r2SCAN on r2SCAN+rVV10 geometries gives a surface Ti atom (bonded to 6 O; 1.5 Å below the adsorbate-free surface's top heavy atom) beside intact adsorbed MoF6 on hydroxylated anatase TiO2(001), with 4.7 terminal OH per nm² (coverage 0.78 per nm²) (remark: the real surface's full reconstruction is left out; at best metastable, as a reacted form is lower) a Bader atomic charge q(Ti) in the electronic ground state of 2.35 e and a net Bader charge of the core-ionized titanium atom, core-hole charge included of 2.15 e.

r2SCAN on r2SCAN+rVV10 geometries gives a Ti atom (bonded to 4 Cl, and to Ge of the surface) of intact adsorbed TiCl4 on bare Ge(100), with buckled dimers (p(2×2)) (coverage 0.78 per nm²) (remark: less sure, as electrons probably drifted into a level that the hole pulls down) a net Bader charge of the core-ionized titanium atom, core-hole charge included of 1.50 e and a Bader electrons gained by the adsorbate upon core-hole creation (overestimates the charge transfer) of 0.84.

r2SCAN on r2SCAN+rVV10 geometries predicts that a surface Ti atom (bonded to H and 9 Ti, and to C and Si of the adsorbate; 0.3 Å below the adsorbate-free surface's top heavy atom; one of 2 alike) beside reacted SiMe3Cl (split into C3H7Si (on Ti), 2 × H (on Ti) and Cl (on Ti)) on bare Ti(0001) (coverage 0.84 per nm²) (remark: other products may be lower) has a Bader atomic charge q(Ti) in the electronic ground state of 0.11 e and a net Bader charge of the core-ionized titanium atom, core-hole charge included of -0.49 e.

DFT (r2SCAN) predicts that Ti diffusion by exchange with a vacancy in HfB₂ (space group P6/mmm) (on the Hf sublattice, in a pair with one Hf vacancy) has a QTAIM (Bader) net atomic charge of Ti at the saddle point of 1.34 e, a m_Ti at the TS of 0 Bohr magnetons, a saddle-point relaxation volume of 0.1 Å³, a shortest Ti-B interatomic distance at the saddle point of 2.38 Å and a shortest Ti-Hf interatomic distance at the saddle point of 2.63 Å.

r2SCAN on r2SCAN+rVV10 geometries gives a Ti atom (in C6H18N3Ti; bonded to 3 N and H, and to 2 Si of the surface) of reacted TiCp(NMe2)3 (split into C6H18N3Ti (on Si and Ti) and C5H5 (on Ti)) on bare C54-phase TiSi₂(001) (adsorption density 0.64 nm⁻²) (remark: the thin slab distorts; the surface is metastable, as it has a lower form; other products may be lower) a Bader atomic charge q(Ti) in the electronic ground state of 1.67 e, a net Bader charge of the core-ionized titanium atom, core-hole charge included of 1.28 e and a Bader electrons gained by the adsorbate upon core-hole creation (overestimates the charge transfer) of 1.22.

DFT (r2SCAN) gives an Ti atom dissolved interstitially in amorphous Zr₄₁Si₁₁N₄₈ (relaxed from the largest voids, site-averaged) (remark: a learned potential made the glass) a net atomic charge of Ti at its resting site from Bader analysis of 1.54 e, a VB(Ti), relaxed site of 10.5 Å³, a μ(Ti) at the equilibrium site of 0.1 Bohr magnetons and a first-neighbour distance of the Ti atom at its local energy minimum of 1.97 Å.

DFT (r2SCAN) gives Ti migration by the interstitial mechanism in V2N (space group P-31m) a QTAIM (Bader) net atomic charge of Ti at the saddle point of 0.62 e, a m_Ti at the TS of 0 Bohr magnetons, a saddle-point relaxation volume of 16.5 Å³, a shortest Ti-N interatomic distance at the saddle point of 2.02 Å and a shortest Ti-V interatomic distance at the saddle point of 2.05 Å.